Simulation summary

Crystal & Space group & System & Functional & Remark & Result & lab value \\
\hline
NbPt & P4/mmm & - & HISS & - & cell volume per atom 15.9 A^3/atom & - \\
Mg$_{3}$O$_{2}$Se & Immm & - & PBEsol+D3(BJ) & - & theoretical minimum direct energy gap 1.031 eV & - \\
LiBiS2 & R-3m & +1.5% biaxial strain in the (0001) plane & r²SCAN & - & cell volume per atom 21.8 A^3/atom & - \\
ScVF6 & Fm-3m & - & PET-OMat-S (machine-learned potential) & - & modulus of rigidity (Hill average) 42.67 GPa; Hill-averaged Young's modulus 111.5 GPa; highest Γ-point phonon frequency of the simulation cell 636.4 cm-1; Poisson's ratio from the Hill-averaged bulk and shear moduli 0.307; speed of sound (longitudinal, polycrystalline) 7.510 km s⁻¹; polycrystalline transverse sound velocity 3.966 km s⁻¹ & - \\
BaNiGe & P4/nmm & - & MACE-MPA-0 (machine-learned potential) & - & c$_{44}$ 9.50 GPa; Poisson's ratio from the Hill-averaged bulk and shear moduli 0.245; speed of sound (longitudinal, polycrystalline) 2.805 km s⁻¹; polycrystalline transverse sound velocity 1.630 km s⁻¹; Debye temperature (elastic) 176.3 K & - \\
Fe$_{2}$Zn$_{2}$Ge & P$\bar{3}$m1 & - & HSEsol & - & density of states within about 0.2 eV of the Fermi energy 0.244 states/eV per atom; DOS spin polarization near E$_{F}$ -23.51 %; maximum spin magnetic moment on a single atom 2.863 Bohr magnetons & - \\
Ca2SbBr & R-3m & on the lattice of Sr2SbBr & HSE & - & theoretical energy gap 1.75 eV & - \\
NbWTa$_{2}$Si$_{4}$ & Pmm2 & - & r²SCAN & - & density of states within about 0.2 eV of the Fermi energy 0.434 states/eV per atom & - \\
LaYPdZn & Amm2 & - & HSE & - & formation energy from the elements -0.63 eV atom⁻¹ & - \\
HgPb$_{3}$Se$_{4}$ & P$\bar{4}$3m & - & r²SCAN+rVV10+SOC & - & formation energy from the elements -0.24 eV atom⁻¹ & - \\
CsHS (cesium bisulfide) & P2$_{1}$/m & -0.5% isotropic strain within the (010) plane & HSE & - & theoretical minimum direct energy gap 4.270 eV & - \\
YAlO3 & Imma & - & HSE & - & formation energy from the elements -3.45 eV atom⁻¹ & YAlO3 (perovskite, Pnma): formation enthalpy = -1813.4 kJ/mol (298 K) \\
AuIn$_{2}$ & Fm$\bar{3}$m & +1.5% uniaxial deformation along [110], cell otherwise fixed & revTPSS & - & density of states within about 0.2 eV of the Fermi energy 0.344 states/eV per atom; ⟨v$_{F}$⟩ 11.82 10⁵ m/s; strain energy 0.755 meV atom⁻¹; axial stress under uniaxial loading (tensile positive) 1.207 GPa & - \\
SnSi2Ge3 & Cm & +2% biaxial strain in the (001) plane, other dimensions held & r²SCAN & - & strain energy 9.991 meV atom⁻¹; direction-averaged in-plane stress σ$_{ip}$ (positive for tension) 3.242 GPa & - \\
Na$_{2}$BaSiSe$_{4}$ & I$\bar{4}$2m & - & vdW-DF-C09 & - & formation energy from the elements -1.26 eV atom⁻¹ & - \\
Ge2HfO4 & P42/mbc & - & r²SCAN & doubtful & harmonic mean of the directional hole effective masses 1.851 m_0 & - \\